DFT results

Q: What does r2SCAN+rVV10 with HSE06 band edges give for As on Ge's site in GeS2 [P42/nmc]?
A: The (+/0) thermodynamic transition level above the valence band edge is 1.10 eV, the (+/0) thermodynamic transition level below the conduction band edge is 1.16 eV, the (0/-) thermodynamic transition level above the valence band edge is 1.33 eV and the (0/-) thermodynamic transition level below the conduction band edge is 0.94 eV.

Q: What does DD-RSH-CAM give for V_O in Ba2LaBiO6 [C2/m] (Wyckoff site 4i, x = 0.27, y = 0, z = 0.19) (remark: further charges may be stable)?
A: The (2+/0) thermodynamic transition level above the valence band edge is 2.74 eV and the (2+/0) thermodynamic transition level below the conduction band edge is 1.90 eV.